Computed values

| compound | symmetry | functional | remark | mixing enthalpy with respect to P4/nmm SrRuP and P4/nmm CaRuP [meV per atom] |
|---|---|---|---|---|
| Sr3CaRu4P4 | I4mm, tetragonal | PET-OMat-S (machine-learned potential) | doubtful: the cell and its end members may not have kept one structure | -1.237 |